Simulation summary

Calculations on B₄PAsSb₂ (#160) with PBEsol (remark: doubtful) yield a conduction-band effective mass of 0.31 mₑ.
Calculations on MgMnBr6 (P-1) with PBEsol (remark: doubtful: it relaxed to a cell whose proportions differ from the given one's by over 8%) yield a conduction-band effective mass of 1.27 mₑ.
Calculations on ordered Sr₃As₀.₅P₁.₅ (#8) with PBEsol yield a conduction-band effective mass of 0.43 mₑ.
With MS2, we obtain for CuAlSSe (#9) a conduction-band effective mass of 0.19 mₑ.
Calculations on Ga₂SnI₆ (#146) with MS0 (remark: doubtful) yield a conduction-band effective mass of 0.60 mₑ.
With LDA, we obtain for an isolated sheet of ScTeI (#59) (3 layers thick) (remark: doubtful) a conduction-band effective mass of 0.62 mₑ.
Calculations on Cs₂CdGeO₄ (#82) with PBEsol yield a conduction-band effective mass of 0.36 mₑ.
With r2SCAN+D3(BJ), we obtain for ordered In₀.₂₅Ga₀.₇₅Se₀.₇₅S₀.₂₅ (#6) a conduction-band effective mass of 0.16 mₑ.